DFT results

r2SCAN+rVV10 run on Y2Mg2Si2Te [P63/mmc, No. 194] finished: net spin moment = 0.00 Bohr magnetons per atom
r2SCAN+rVV10 run on In19P14Te7 [P31m] finished: net spin moment = 0.00 Bohr magnetons per atom
r2SCANh run on MgAl26As26Te [F-43m, No. 216] finished: net spin moment = 0.00 Bohr magnetons per atom
r2SCAN+U+rVV10 run on Ni6Mo2Sb2O17 [R32, No. 155] (remark: the magnetic order is undecided) finished: net spin moment = 0.00 Bohr magnetons per atom
DFT-r2SCAN run on Cu4Be [P21/m] finished: net spin moment = 0.00 Bohr magnetons per atom
DFT-r2SCAN run on Y2Hf2O7 pyrochlore finished: net spin moment = 0.00 Bohr magnetons per atom
DFT-r2SCAN run on Dy14In2O23(O2) [P1, No. 1] (remark: 4f moments left out) finished: net spin moment = 0.00 Bohr magnetons per atom
DFT-r2SCAN run on Hf2Zr2Pb3B3 [P3m1, No. 156] (remark: the magnetic order is undecided) finished: net spin moment = 0.06 Bohr magnetons per atom
DFT-r2SCAN run on Cu2Au7 [P-31m, No. 162] finished: net spin moment = 0.00 Bohr magnetons per atom
r2SCAN0 run on Y2NF3 [I-42d, No. 122] finished: net spin moment = 0.00 Bohr magnetons per atom
r2SCAN+rVV10 run on CsBa6TiRu4O18 [P-3m1] (remark: the magnetic order is undecided) finished: net spin moment = 0.03 Bohr magnetons per atom
DFT-PBEsol run on TaPt5Zn [P4/mmm, No. 123] finished: net spin moment = 0.00 Bohr magnetons per atom